Simulation summary

hybrid DFT (HSE06) run on Sr2NiF6 (P-3m1) finished: net magnetic moment μ = 0.22 μ_B/atom
hybrid DFT (HSE06) run on UAsSb (P4/nmm, no. 129) finished: net magnetic moment μ = 0.00 μ_B/atom
LAK run on Ag₄Mo (I4/m, no. 87) finished: net magnetic moment μ = 0.64 μ_B/atom
DFT (r2SCAN) run on BiFe2AlO6 (P4/mmm) finished: net magnetic moment μ = 0.70 μ_B/atom
hybrid DFT (HSE06) run on Sn₅AgCo₄ (P4/mmm, no. 123) finished: net magnetic moment μ = 0.76 μ_B/atom
DFT (r2SCAN) run on Co₃Pt₂Mn (C2/m, no. 12) finished: net magnetic moment μ = 1.76 μ_B/atom
vdW-DF2 run on HfFe4Al (F-43m), spins tetrahedral finished: net magnetic moment μ = 0.00 μ_B/atom
rVV10 run on Ni₄Pd₃Mn (I4/mmm, no. 139) finished: net magnetic moment μ = 0.88 μ_B/atom
DFT (PBEsol) run on UCuSn (P63/mmc), +2% biaxial strain in the (0001) plane finished: net magnetic moment μ = 0.86 μ_B/atom
DFT (PBEsol) run on FeCa₂O₃Cl (P4/nmm, no. 129), -2% (001) biaxial strain finished: net magnetic moment μ = 0.53 μ_B/atom
DFT (r2SCAN) run on Rh₂CaSrO₆ (C2/m, no. 12) finished: net magnetic moment μ = 0.20 μ_B/atom
DFT (PBEsol) run on ZrNiLa₂O₆ (R-3, no. 148), constrained to the La₂NiTiO₆ lattice finished: net magnetic moment μ = 0.20 μ_B/atom
DFT (PBEsol) run on Co₇Mn (Fm-3m, no. 225) finished: net magnetic moment μ = 1.46 μ_B/atom
DFT (PBEsol) run on SnMn₂ (P-62m, no. 189), ferromagnetically ordered finished: net magnetic moment μ = 2.07 μ_B/atom [lab value: SnMn2 (P63/mmc): saturation moment per atom 0.9 μB]
DFT (PBEsol) run on VTiO₄ (I4₁md, no. 109), uniaxially strained by +2% along [100] finished: net magnetic moment μ = 0.17 μ_B/atom
DFT (PBEsol) run on PtNi₃Pd₈ (P1, no. 1), uniaxially strained by -0.8% along [100] finished: net magnetic moment μ = 0.46 μ_B/atom